Calculations on a freestanding sheet of Bi₂Te₂Se with r2SCAN+D3(BJ) yield an electron affinity χ of 4.5 eV.